Calculated properties

formula & symmetry & system & method & remark & result & expt. \\
\hline
1T-stannic selenide & P$\bar{3}$m1 & -1.2% (0001) biaxial strain & PBE+D3(BJ) & - & wavenumber of the lowest-lying optical phonon at the Brillouin zone centre (negative if imaginary) 123.0 cm⁻¹ & - \\
hexagonal titanium monoaluminide (TiAl) & P$\bar{6}$m2 & - & PET-OMat-S (machine-learned potential) & - & wavenumber of the lowest-lying optical phonon at the Brillouin zone centre (negative if imaginary) 198.0 cm⁻¹ & - \\
rhombohedral InAlSb$_{2}$ & R3m & - & GGA-PBE & - & wavenumber of the lowest-lying optical phonon at the Brillouin zone centre (negative if imaginary) 40.87 cm⁻¹ & - \\
MoSe2 & - & sheet, on the lattice of MoS2 & DFT-LDA & - & wavenumber of the lowest-lying optical phonon at the Brillouin zone centre (negative if imaginary) 171.9 cm⁻¹ & - \\
cubic BaSrHfTaO$_{6}$ & F$\bar{4}$3m & - & MACE-MPA-0 (machine-learned potential) & - & wavenumber of the lowest-lying optical phonon at the Brillouin zone centre (negative if imaginary) -56.23 cm⁻¹ & - \\
trigonal Ca$_{3}$Zr$_{2}$HfO$_{9}$ & P$\bar{3}$m1 & - & MACE-MPA-0 (machine-learned potential) & - & wavenumber of the lowest-lying optical phonon at the Brillouin zone centre (negative if imaginary) -198.0 cm⁻¹ & - \\
Ga3AsSb2 & I-4m2 & - & GGA-PBE & - & wavenumber of the lowest-lying optical phonon at the Brillouin zone centre (negative if imaginary) 51.62 cm⁻¹ & - \\
GaAl2 & P-3m1 & - & GGA-PBEsol & - & wavenumber of the lowest-lying optical phonon at the Brillouin zone centre (negative if imaginary) 69.51 cm⁻¹ & - \\
WMoO6 & P4/mmm & - & PET-OMat-S (machine-learned potential) & - & wavenumber of the lowest-lying optical phonon at the Brillouin zone centre (negative if imaginary) -319.2 cm⁻¹ & - \\
D022 NbAl3 & I4/mmm & +2.25% biaxial strain in the (001) plane & MACE-MPA-0 (machine-learned potential) & - & wavenumber of the lowest-lying optical phonon at the Brillouin zone centre (negative if imaginary) 175.8 cm⁻¹ & - \\
marcasite-type iron diphosphide & - & - & r²SCAN & - & wavenumber of the lowest-lying optical phonon at the Brillouin zone centre (negative if imaginary) 223.4 cm⁻¹ & - \\
TaNbN2 & P3m1 & - & SevenNet-0 (machine-learned potential) & - & wavenumber of the lowest-lying optical phonon at the Brillouin zone centre (negative if imaginary) 66.21 cm⁻¹ & - \\
FeCrSiGe & P21 & - & MACE-MPA-0 (machine-learned potential) & - & wavenumber of the lowest-lying optical phonon at the Brillouin zone centre (negative if imaginary) 106.1 cm⁻¹ & - \\
NaLaZr2O6 & Imm2 & - & GGA-PBEsol & - & wavenumber of the lowest-lying optical phonon at the Brillouin zone centre (negative if imaginary) -43.17 cm⁻¹ & - \\
rock-salt rubidium bromide & - & -1.5% (110) biaxial strain & GGA-PBE & - & wavenumber of the lowest-lying optical phonon at the Brillouin zone centre (negative if imaginary) 75.45 cm⁻¹; mean electronic dielectric constant ε$_{∞}$ 2.481; directionally averaged long-wavelength refractive index 1.575 & unstrained RbBr (Fm-3m): refractive index 1.553 (single crystal, at 589 nm, 298 K); unstrained RbBr (rock-salt, Fm-3m): electronic permittivity 2.33 (square of optical refractive index) \\
rhombohedral yttrium sesquioxide (Y$_{2}$O$_{3}$) & R3m & - & r²SCAN & - & wavenumber of the lowest-lying optical phonon at the Brillouin zone centre (negative if imaginary) 107.2 cm⁻¹ & - \\
413 MAX phase Ti$_{4}$AlN$_{3}$ & - & +1% (0001) biaxial strain & GFN1-xTB (tight binding) & - & wavenumber of the lowest-lying optical phonon at the Brillouin zone centre (negative if imaginary) 57.90 cm⁻¹ & - \\
tetragonal lanthanum strontium aluminate (SrLaAlO$_{4}$) & I4mm & - & GGA-PBEsol & - & wavenumber of the lowest-lying optical phonon at the Brillouin zone centre (negative if imaginary) 119.1 cm⁻¹ & - \\
SrPbZr2O6 & Pmm2 & - & MACE-MPA-0 (machine-learned potential) & - & wavenumber of the lowest-lying optical phonon at the Brillouin zone centre (negative if imaginary) 50.22 cm⁻¹ & - \\
trigonal WNb$_{2}$ & P$\bar{3}$m1 & +0.5% (0001) biaxial strain & GGA-PBE & - & wavenumber of the lowest-lying optical phonon at the Brillouin zone centre (negative if imaginary) 141.3 cm⁻¹ & - \\
orthorhombic FePtNi$_{2}$ & Pmma & - & EAM (force field) & - & wavenumber of the lowest-lying optical phonon at the Brillouin zone centre (negative if imaginary) 80.13 cm⁻¹ & - \\
tetragonal MgZnO$_{2}$ & P4/mmm & -3% (001) biaxial strain & LDA+U & - & wavenumber of the lowest-lying optical phonon at the Brillouin zone centre (negative if imaginary) 191.6 cm⁻¹ & - \\
orthorhombic MgZnSeTe & Pmm2 & +0.5% (001) biaxial strain & WC & - & wavenumber of the lowest-lying optical phonon at the Brillouin zone centre (negative if imaginary) 51.44 cm⁻¹ & - \\
orthorhombic nickel monosilicide (NiSi) & Pmmn & +1.2% uniaxial strain parallel to [010] & GGA-PBEsol & - & wavenumber of the lowest-lying optical phonon at the Brillouin zone centre (negative if imaginary) 175.4 cm⁻¹ & - \\
K2ClBr & R-3m & +2.25% biaxial strain in the (0001) plane, other dimensions held & GGA-PBEsol & - & wavenumber of the lowest-lying optical phonon at the Brillouin zone centre (negative if imaginary) 79.27 cm⁻¹ & - \\
cubic Al$_{3}$Sn & Pm$\bar{3}$n & in the Zr$_{3}$Sn lattice & MACE-MPA-0 (machine-learned potential) & - & wavenumber of the lowest-lying optical phonon at the Brillouin zone centre (negative if imaginary) -27.80 cm⁻¹ & - \\
hexagonal GaSc$_{5}$N$_{6}$ & P$\bar{6}$m2 & - & PET-OMat-S+D3(BJ) (machine-learned potential) & - & wavenumber of the lowest-lying optical phonon at the Brillouin zone centre (negative if imaginary) 123.7 cm⁻¹ & - \\
TaTe4 & P4/mcc & - & GGA-PBEsol & doubtful & wavenumber of the lowest-lying optical phonon at the Brillouin zone centre (negative if imaginary) 11.63 cm⁻¹ & - \\
ZrTe2 & - & sheet & DFT-LDA & - & wavenumber of the lowest-lying optical phonon at the Brillouin zone centre (negative if imaginary) 98.88 cm⁻¹ & - \\
R8 elemental silicon & - & +1% (0001) biaxial strain & SCC-DFTB (tight binding) & - & wavenumber of the lowest-lying optical phonon at the Brillouin zone centre (negative if imaginary) 137.3 cm⁻¹ & - \\
AcH2 & Fm-3m & -2.25% uniaxial strain along [111] & SevenNet-l3i5 (machine-learned potential) & - & wavenumber of the lowest-lying optical phonon at the Brillouin zone centre (negative if imaginary) 714.2 cm⁻¹ & - \\
trigonal HgZnSe$_{2}$ & P3m1 & in the HgZnS$_{2}$ lattice & GGA-PBEsol & - & wavenumber of the lowest-lying optical phonon at the Brillouin zone centre (negative if imaginary) -25.07 cm⁻¹ & - \\